Calculated properties

With r2SCAN+rVV10, we obtain for Hf(NMe2)4 adsorbed on GaAs(100)-(2×2), ending in As-S pairs (adsorbed without dissociation, 0.78/nm²) (remark: a bond of the surface opens) a shortest bond from adsorbate N to surface As of 2.02 Å, a largest change in Hf-N bond length on adsorption of 0.243 Å and a largest change in C-N bond length on adsorption of 0.021 Å.